Formula, Case, Method, Remark, Result
H loss from adsorbed C2H5 to give C2H4* and H* on the Al/Ni termination of NiAl(110) after preadsorption of 4.3 CN/nm², 0.94 nm² cell, harmonic transition-state theory on rev-vdW-DF2, this method missed its lab check on clean surfaces' barriers; the search may have missed a lower arrangement of the layer, log10(kf/s⁻¹) at 200 °C 5.5; log10(kf/s⁻¹) at 300 °C 6.8; log10(kf/s⁻¹) at 400 °C 7.6; base-10 logarithm of the per-site reverse rate constant in s⁻¹ at 300 °C and unit coverages 7.6
dissociation of Cu(acac)2* into Cu(CH3C(O)CHC(CH2)O)(acac)* and H* on the Cu(111) surface, acac: acetylacetonate, harmonic transition-state theory on r2SCAN+rVV10//rev-vdW-DF2, the same calculation in rev-vdW-DF2 missed its lab check on barriers, log10(kf/s⁻¹) at 200 °C 3.5; log10(kf/s⁻¹) at 300 °C 5.0; log10(kf/s⁻¹) at 400 °C 6.0; base-10 logarithm of the per-site reverse rate constant in s⁻¹ at 300 °C and unit coverages 3.6; log10 of the reaction probability per gas-surface collision at 300 °C 0.0